compound	space group	system	theory	result	experiment
1T-HfS2	P-3m1, #164	Bi-for-Hf substitution (Bi_Hf), 1 in 9	PBE+D3(BJ)	unit cell dimension a 3.664 angstrom; unit cell dimension c 5.655 angstrom; mean distance between the dopant and its 6 nearest neighbours 2.741 angstrom; ΔV/V (per-atom volumes) 1.200 %	-
GeBi2Te4	R3m, #160	-	rev-vdW-DF2	unit cell dimension a 4.354 angstrom; unit cell dimension c 41.66 angstrom; theoretical density 7.290 g/cm3; average nearest-neighbor distance 3.041 angstrom; average interlayer distance d 13.89 angstrom	GeBi2Te4 (trigonal, R-3m): density = 7.512 g/cm³ (calculated from X-ray cell)
ordered Hf0.25Zr0.75O2	Pmm2, #25	Y-for-Zr substitution (Y_Zr) (site 2 of 2), 1 in 6	DFT (r2SCAN)	unit cell dimension a 3.640 angstrom; lattice parameter b 7.259 angstrom; unit cell dimension c 5.214 angstrom; mean distance between the dopant and its 4 nearest neighbours 2.264 angstrom; ΔV/V (per-atom volumes) 2.379 %	-
coloradoite (HgTe)	-	Sb-for-Te substitution (Sb_Te), 25% Sb	DFT (PBE)	unit cell dimension a 6.628 angstrom; mean distance between the dopant and its 4 nearest neighbours 2.789 angstrom; ΔV/V (per-atom volumes) -1.284 %	-